DFT results

MACE-MPA-0 (machine-learned potential) predicts that calcium hafnium tin oxide (Ca2HfSnO6) in Amm2, No. 38 has a formation energy from the elements of -2.86 eV atom⁻¹. PBE+U predicts that LiVF6 in P21/c has a net magnetization of 0.00 μ_B/atom. MEAM (force field) gives Cu5Co3 intermetallic in P-6m2, No. 187 a volume of 12.9 Å³/atom. DFT (PBE) predicts that CrVO4-type PVO4 in Cmcm, No. 63 (magnetic ordering: ferromagnetic) has a net magnetization of 0.33 μ_B/atom. HSE03 gives alpha-quartz silicon dioxide a calculated band gap of 7.44 eV. As measured, it has a band gap of 9.0 eV (quartz, approximate). WC gives CoPdGeSi in Pm, No. 6 (remark: doubtful: it includes the strain energy of another functional's geometry) a formation energy from the elements of -0.39 eV atom⁻¹. MACE-MPA-0+D3(BJ) (machine-learned potential) gives ordered MgS0.5Te0.5 in P3m1, No. 156 (-1% (11-20) biaxial strain) (remark: without LO-TO splitting) a highest optical phonon frequency at Γ of 342 cm⁻¹. r2SCAN+rVV10 gives bismuth manganese telluride (BiMnTe3) in C2/m, No. 12 (remark: doubtful: it includes the strain energy of another functional's geometry) a formation energy from the elements of -0.22 eV atom⁻¹. DFT (PBEsol) predicts that Mg3Ag2Te4 in P-43m has a lattice parameter a of 6.479 Å, a volumetric mass density of 4.879 g/cc and a mean nearest-neighbour distance of 2.792 Å. DFT (PBE) gives ordered Hf0.25Ti0.75O2 in Cm, No. 8 (10 GPa) a hole effective mass mh* harmonically averaged over directions of 1.532 m0. HSEsol predicts that CsCdF3 (caesium cadmium fluoride) in Pm-3m, No. 221 (fixed CsPbF3 cell) has a calculated band gap of 4.87 eV. DFT (PBEsol) gives a free-standing 2D crystal of In2PBr (+1.2% in-plane biaxial strain) an EA of 5.42 eV. CHGNet 0.3.0 (machine-learned potential) predicts that FeNiO2 in C2/m (-1.5% uniaxial strain along [010]) (remark: doubtful: it relaxed to a cell whose proportions differ from the given one's by over 8%) has a volume of 9.9 Å³/atom. DFT (PBEsol) predicts that GeSn2N4 in I-42d, No. 122 (remark: doubtful: it includes the strain energy of another functional's geometry) has a formation energy from the elements of 0.09 eV atom⁻¹. MACE-MPA-0 (machine-learned potential) gives scandium indium aluminum oxide (ScIn2AlO6) in R3, No. 146 (remark: without LO-TO splitting) a highest optical phonon frequency at Γ of 616 cm⁻¹. PET-OMat-S (machine-learned potential) gives In2O (indium(I) oxide) in Pn-3m, No. 224 a lowest zone-center optical phonon frequency (negative if imaginary) of -85.77 cm⁻¹. optB88-vdW predicts that NaCl-type gallium(III) phosphide has a bulk modulus B of 81 GPa. Experimentally, GaP (zincblende, F-43m) has a bulk modulus of 88.7 GPa. PET-OMat-S (machine-learned potential) gives AsAlN2 in P3m1 a lowest zone-center optical phonon frequency (negative if imaginary) of 101.8 cm⁻¹. HSE06@PBE predicts that ordered Mg0.5Zn0.5SnO3 in R3, No. 146 (+2.4% (0001) biaxial strain) has a calculated direct gap Eg,dir of 3.570 eV. DFT (PBE) gives indium gallium arsenide (InGa2As3) in Cm, No. 8 a mean As-site bond distance (CN = 4) of 2.557 Å. PET-MAD-S 1.6 (machine-learned potential) predicts that Ba2InNbO6 in Fm-3m has a volume of 14.3 Å³/atom. DFT (PBEsol) predicts that In2Al2PBi3 in Pmm2 (+1.2% biaxial strain in the (010) plane) has a strain energy of 2.315 meV per atom and an average in-plane stress (tensile positive) of 0.927 GPa. DFT (PBEsol) predicts that silver tin phosphide (Ag3SnP7) in P21/m, No. 11 (remark: doubtful) has an effective mass of electrons of 0.31 m0. DFT-LDA gives yttrium indium gallium nitride (YInGa2N4) in R3m, No. 160 a calculated band gap of 0.83 eV. DFT-LDA predicts that AgIn in P-6m2 has a calculated band gap of 0.00 eV. PBE+D3(BJ) gives Al3B3N4P2 in P3m1, No. 156 a lattice parameter a of 2.939 Å and a mean nearest-neighbour distance of 1.804 Å. PET-OMat-S+D3(BJ) (machine-learned potential) gives MgInSe2I in P2/m, No. 10 a lowest zone-center optical phonon frequency (negative if imaginary) of 38.27 cm⁻¹. r2SCAN meta-GGA gives Tl3GeF7 in P4/mbm, No. 127 (+0.8% (001) biaxial strain) an effective mass of electrons of 0.50 m0. MACE-MPA-0 (machine-learned potential) predicts that Ca3GeS in Pnma, No. 62 has a volume of 28.4 Å³/atom. DFT (PBEsol) gives strontium hafnium manganese oxide (Sr2HfMnO6) in P4/mmm, No. 123 (20 GPa) (remark: not the ground state) a volume of 11.3 Å³/atom. DFT (PBE) predicts that MnFePtNi9 intermetallic in P3m1, No. 156 (remark: doubtful: it includes the strain energy of another functional's geometry) has a formation energy from the elements of -0.07 eV atom⁻¹. PET-OMAD-S (machine-learned potential) gives ordered InP0.5As0.5 in R3m, No. 160 (+1.2% (0001) biaxial strain) a strain energy of 3.003 meV per atom and an average in-plane stress (tensile positive) of 1.437 GPa.